Calculations on GeO<sub>4</sub>Ti [Pmmm] with CAM-B3LYP yield a calculated E<sub>g</sub> of 6.27 eV.

With HISS, we obtain for Mg<sub>3</sub>STe<sub>2</sub> [Cc] a calculated E<sub>g</sub> of 3.56 eV.